Simulation summary

3R-silver indium oxide, substitutional vanadium impurity at the indium site, 1 in every 7 substituted / DFT (PBEsol) (remark: doubtful: the moment doesn't fit the electron count, so bands are partly filled on this k-mesh) / M_tot per cell: 1.49 μ_B / maximum atom-resolved spin moment: 1.264 μ_B
In3GaTe3S in Cm, neutral S-on-In antisite (4-fold site), 32-atom cell, from the pure elements / DFT (PBEsol) / defect formation energy: 1.89 eV
NaO₈Rb₃W₂ in P3̄m1, substitutional chlorine impurity at the oxygen site (2-fold site), 1 in every 24 substituted / hybrid DFT (HSE06) (remark: doubtful: it includes the strain energy of another functional's geometry) / energy of substitution: 2.86 eV
NbSbZr in I4/mmm, neutral antimony vacancy defect, 30-atom cell, μi = μi(pure element) / SevenNet-0 (machine-learned potential) / defect formation energy: 3.03 eV
Ge₅Ni₄Pt₄Si₃ in Cm, neutral germanium vacancy defect (site 3 of 4), calculated in a cell of 32 atoms / DFT (r2SCAN) / mean density of states in a window of roughly ±0.4 eV centred on EF: 0.316 states/eV per atom
Bi₂CaO₆ in P4₂/mnm, neutral oxygen vacancy defect (site 1 of 2), 36-atom cell, μi = μi(pure element) / MACE-MPA-0 (machine-learned potential) / defect formation energy: 0.68 eV
CHfNZr in P3m1 / PET-OMat-S (machine-learned potential) / E_f: -1.27 eV per atom
Heusler Pd₂SnTi (110) in Fm3̄m, thickness t = 4.5 Å / hybrid DFT (HSE06) / calculated bandgap: 0.00 eV